Simulation summary

## ThFeB4 [Cmmm, No. 65]
PET-OMat-S (machine-learned potential) results
E_f: -0.5 eV/atom